Calculated properties

| Crystal | Symmetry | Case | Theory | (+2/+1) defect level above the top of the valence band [eV] | (+2/+1) defect level below the bottom of the conduction band [eV] | (+1/0) defect level above the top of the valence band [eV] | Donor ionization energy (+1/0) [eV] |
|---|---|---|---|---|---|---|---|
| In₇GeIrO₈ | F4̄3m, cubic | V_Ir | DD-RSH-CAM | 0.22 | 1.38 | 1.60 | 0.00 |